Computed values

MgZnO2 (Pmc21) with Sn on 3.12% of the Mg sites (6.6×10²⁰ cm⁻³) (ordered alloy, periodic array of neutral dopants, at the undoped r2SCAN lattice, no spin-orbit coupling) was studied in LAK on r²SCAN geometries (remark: not checked against measurements), where its computed mean energy of the second-lowest impurity band in the gap (above the valence band edge) equals 1.63 eV, its computed bottom of the second-lowest impurity band in the gap (above the valence band edge) equals 1.54 eV, its computed top of the second-lowest impurity band in the gap (above the valence band edge) equals 1.65 eV, its filling of the second-lowest impurity band in the gap equals 100 %, its share on Sn of the second-lowest impurity band in the gap equals 30 % and its share on Sn's neighbors of the second-lowest impurity band in the gap equals 52 %. Within optB86b-vdW on r²SCAN geometries, $\mathrm{Ge_{C}}$ in cubic TiC (titanium carbide) (space group #225) (remark: not checked against measurements) is found to have a solution energy (against bulk Ge and diamond) of 3.49 eV. $\mathrm{N_{O}}$ in hexagonal lanthanum oxide (space group #164) (net spin 0 μB at charge +5 and 1 μB at charge +4) was studied in r²SCAN (remark: an unsure charge correction; this method missed its lab check), where its transition level above valence band (+5/+4) equals 0.33 eV and its transition level below conduction band (+5/+4) equals 3.89 eV. WZ Ga$_{0.67}$Sc$_{0.33}$N(0001) between W-terminated WN(0001) plates with no voltage across them (8 cation planes thick, ordered alloy with zigzag chains of the rarer cation, NiAs-type WN strained to fit the film, single domain) was studied in r²SCAN+rVV10 (remark: the same calculation in HSE06 missed its lab check; an interface reacted), where its electron barrier (interface that the polarization points away from) equals 1.07 eV, its electron barrier (interface that the polarization points toward) equals 1.10 eV, its hole barrier (interface that the polarization points away from) equals 2.38 eV and its hole barrier (interface that the polarization points toward) equals 2.35 eV. antiferroelectric orthorhombic (Pbca) ZrO$_2$ doped with nitrogen at 3.12% of the anion sites and compensated by vacancies at 1.56% of the oxygen sites (clamped to the polar phase's (111) plane at -2% biaxial strain, in its own lowest orientation, Zr32O61N2 cell) was studied in r²SCAN+rVV10, where its effective coordination number of Zr equals 6.7, its mean bond length of Zr equals 2.135 Å, its effective coordination number of O equals 3.4, its mean bond length of O equals 2.134 Å, its effective coordination number of N equals 3.9 and its mean bond length of N equals 2.123 Å. Within DD-PBE0 on HSE06 geometries, a nearest-neighbor $\mathrm{Be_{C}}$–$\mathrm{S_{C}}$ pair in cubic diamond (carbon) (charge -1, spin 1/2, about Cs symmetry, nucleus: C with 4 C at 1.53 to 1.56 Å, 2.48 Å from the atom with the most spin, mean of 2 alike) is found to have an isotropic ¹³C hyperfine coupling a of 44.6 MHz, an axial ¹³C hyperfine coupling b (A∥ = a + 2b) of 0.66 MHz and a net spin on the atom (in its Voronoi cell) of 0.023 electrons. a near-interface N dangling bond back-bonded to three Ga atoms in Al$_2$SiO$_5$/GaN(0001) (1.1 Å into the GaN from interface 2, the N face, (000-1), of GaN against Al2SiO5, total charge +1, reaction: among the atoms of N-H + H on an anion, a step that breaks N-H and O-H and forms N-H and O-H) was studied in r²SCAN (remark: one path at one site in one model; the reactants have a lower arrangement; not checked against measurements), where its reaction energy (final less initial state) equals 0.00 eV. bare Ge(111)-(2×2) with adatoms and rest atoms, with adsorbed MoO$_2$Cl$_2$ (coverage 0.60 per nm², intact) was studied in r²SCAN+rVV10 (remark: this method missed its lab check; partly dissociated, with a bond stretched by over 18%; a bond of the surface opens), where its adsorption energy (negative if bound) equals -1.52 eV. Within r²SCAN, the polar Pca2₁ phase of Hf$_{0.5}$Zr$_{0.5}$O$_2$ with 6.25 cat.% Lu and compensating vacancies on 1.56% of O sites ((001) film at +2% biaxial strain, one quasi-random Hf15Zr15Lu2O63 cell, uniform polarization reversal with oxygen crossing the cation planes, through Pbcm) (remark: the same calculation in r2SCAN+rVV10 missed its lab check; real films switch at far lower fields) is found to have an intrinsic coercive field from the path's steepest slope (forward) of 17.6 MV/cm and an intrinsic coercive field from the path's steepest slope (backward) of 17.0 MV/cm. one adsorbed iron atom at a step with a triangular microfacet (B type) on the (111) surface of silver was studied in transition-state theory on r²SCAN+rVV10 (remark: this method missed its lab check on barriers; only a scale, as the barrier is under 3 kT), where its rate per path of hopping on the terrace (25 °C) equals 1.7e+11 s⁻¹, its rate per path of hopping on the terrace (100 °C) equals 2.9e+11 s⁻¹, its rate per path of hopping on the terrace (250 °C) equals 5.1e+11 s⁻¹ and its rate per path of hopping on the terrace (400 °C) equals 7e+11 s⁻¹. Within r²SCAN ΔSCF on r²SCAN+rVV10 geometries, a Cl atom (bonded to Al, and to Cu of the surface; one of 2 alike) of intact adsorbed AlMeCl2 on pristine Cu(111) (coverage 1.14 per nm²) (remark: its lab check passed, but had no case like this) is found to have a core-level Cl 2p3/2 binding energy (from the Fermi level, calibrated to one measured line) of 198.57 eV. An In atom (with a share of the trapped electrons; neighbours O at 2.16, 2.16, 2.22 and 2.35 Å; nearest metal Ga at 2.66 Å; 5.17 Å from the defect) at interstitial H (charge -1; as a hydroxyl; nearest metals Ga at 2.5 Å, In at 2.7 Å, Ga at 2.7 Å, Ga at 2.9 Å and Ga at 2.9 Å) in a-In-Ga-O (cation ratio In:Ga = 1:5) was studied in HSE06 ΔSCF on r²SCAN geometries (remark: not checked against measurements; a learned potential made the glass; metals trap two of the electrons, and in HSE06 such forms are almost never as stable as charge +1; without the cell's charged background, about 0.2 eV higher per unit of positive charge), where its core-level In 3d binding-energy shift (relative to its element's mean in the defect-free film) equals -0.43 eV. Within r²SCAN on HSE06 geometries, $\mathrm{Mo_{Ti}}$ in rutile (titanium dioxide) (charge 0, spin 1, about C2h symmetry, nucleus: Ti with 6 O at 1.93 to 2.00 Å, 3.59 Å from the atom with the most spin, mean of 2 alike) (remark: hardly checked against measurements for such a metal; in a test radical the isotropic part was over 25% off the all-electron value) is found to have an isotropic ⁴⁷Ti hyperfine coupling a of -2.31 MHz and an axial ⁴⁷Ti hyperfine coupling b (A∥ = a + 2b) of -0.33 MHz. Cleavage fracture on a (0001) plane decorated with Se_Ru substitutional defects in hexagonal Ru (ruthenium) (space group #194) (3.95 Se per nm² or 1 per 4 primitive cells of the plane, neutral cell, cut between atomic planes 2.13 Å apart) was studied in RPBE on rescaled r²SCAN geometries (remark: the same calculation in r2SCAN missed its lab check), where its change in the relaxed work of separation per Se atom (its segregation energy from the crystal to the new surface, negative if it embrittles) equals -2.71 eV and its relative change in the relaxed work of separation (from the pure crystal's) equals -34.5 %. Within transition-state theory on RPBE with PBEsol's prefactor, a lone Ru adatom on two epitaxial Co monolayers strained to the in-plane lattice of the underlying Rh(111) (remark: not checked against measurements; it's partly embedded in the top layer; functionals disagree on its spin; the added element's arrangement is assumed) is found to have a rate per path of hopping in the easiest direction (25 °C) of 2.2e+08 s⁻¹, a rate per path of hopping in the easiest direction (100 °C) of 1.6e+09 s⁻¹, a rate per path of hopping in the easiest direction (250 °C) of 1.5e+10 s⁻¹ and a rate per path of hopping in the easiest direction (400 °C) of 5e+10 s⁻¹. Within r²SCAN, an O atom (bonded to 3 In and 1 Ga; 2.56 Å from the defect) at an O vacancy with one H 2.3 Å away (charge -1; as H on metal; the missing O was bonded to 2 In and 2 Ga; the metals nearest to the vacant site are In at 1.8 Å, Ga at 2.2 Å, In at 2.4 Å, Ga at 2.4 Å and In at 2.8 Å) in amorphous phase of In-Ga-Zn-O with 3:2:1 cation stoichiometry (remark: not checked against measurements; a learned potential made the glass; metals trap two of the electrons, and in HSE06 such forms are almost never as stable as charge +1; without the cell's charged background, about 0.2 eV higher per unit of positive charge; with the core hole its sign may differ) is found to have an initial-state O 1s binding-energy shift (relative to its element's mean in the defect-free film) of -0.02 eV and an initial-state O 1s binding-energy shift (relative to the same atom without the defect) of -0.22 eV. Within r²SCAN ΔSCF on r²SCAN+rVV10 geometries, a Mo atom (in MoO2; bonded to 2 O, and to 3 O of the surface) of the adsorbed product of the step O-H* + O-MoO2Cl* → (O)2MoO2* + HCl (earlier: MoO2Cl2 binds at O-H and loses Cl as HCl) on hydroxylated monoclinic HfO2(001), with 7.6 bridging OH per nm² (coverage 0.95 per nm²) (remark: not checked against measurements; the product may have lower forms; less sure, as electrons probably drifted into a level that the hole pulls down; less sure for a transition metal in a compound) is found to have a core-level Mo 3d5/2 binding-energy shift (relative to Mo bonded to 2 O and 2 Cl in gaseous MoO2Cl2) of -2.16 eV and a final-state (screening) part of the Mo 3d5/2 shift (relative to Mo bonded to 2 O and 2 Cl in gaseous MoO2Cl2) of -1.64 eV. The band of the symmetric Si-C stretch of CH3 bonded to Si (one mode per cell) at the reacting site after the step O-H* + SiMe3(NMe2) → O-SiMe3* + HNMe2 on a-InGaZnO$_4$ surface at a coverage of 6.9 OH/nm² (1.2 nm² cell) was studied in r²SCAN+rVV10 (remark: not checked against measurements; one small patch, and a learned potential made the glass; the product may have lower forms), where its infrared intensity (per cell, field normal to the surface) equals 2.3 km/mol. the gas-phase ion-pair formation e⁻ + [MgBr2]2 → MgBr2⁺ + MgBr2⁻ + e⁻ was studied in CCSD(T)//ωB97X-D3(BJ) (remark: not checked against measurements), where its thermochemical threshold energy at 0 K equals 11.00 eV. a free-standing (011) film of 8 cation layers cut from non-polar orthorhombic (Pbcn) Hf0.5Zr0.5O2 (indexed on a 4.9 × 5.7 × 5.2 Å cell, Hf and Zr in alternate planes, with 3 H2O taken up on each face per 38 Å² cell) was studied in one-shot HSE06 on r²SCAN+rVV10 orbitals and geometries (remark: not checked against measurements; sensitive to the arrangement of H), where its change in ionisation energy from the bare film (from the bulk band edge, mean of both faces) equals -1.23 eV. Within rev-vdW-DF2, the dissociation of adsorbed CH$_3$I into adsorbed CH$_3$ and adsorbed I on the Si-terminated (021) surface of ZrSi$_2$ (c < a < b setting) (remark: not checked against measurements) is found to have a reaction energy (each species adsorbed separately) of -2.17 eV. gaseous SeBr (name: selenium monobromide) was studied in G0W0@ωB97X-D3(BJ)//ωB97X-D3(BJ) (remark: not checked against measurements), where its binding energy of occupied level 7 (counted from the highest, with levels of like energy grouped) equals 13.2 eV, its binding energy of occupied level 8 (counted from the highest, with levels of like energy grouped) equals 13.5 eV, its binding energy of occupied level 9 (counted from the highest, with levels of like energy grouped) equals 20.6 eV, its binding energy of occupied level 10 (counted from the highest, with levels of like energy grouped) equals 21.6 eV and its binding energy of occupied level 11 (counted from the highest, with levels of like energy grouped) equals 25.6 eV. Within r²SCAN, a free-standing 1.11 nm thick (001) film of NiSi (space group Pnma) (16 atomic layers, both faces Si-terminated and cut 0.59 Å above the next Ni layer, with 5.9 Cl atoms/nm² adsorbed in an ordered layer on the top face, 300 K, current along [100]) (remark: not checked against measurements) is found to have a ballistic conductance per width of 6.53 G₀/nm, a ballistic conductance per cross-sectional area of 0.454 ×10¹⁵ S/m², a ratio to the bulk's ballistic conductance per area of 0.701, a ratio to the bulk's conductivity (at the same constant relaxation time) of 0.418 and a ratio to the clean film's ballistic conductance (along the same crystal direction) of 1.00. Within r²SCAN, Be on Si's site in WSi2 (space group I4/mmm) (remark: not checked against measurements; may not be converged with the cell's size) is found to have a solution energy (against bulk Be and bulk Si) of 0.18 eV.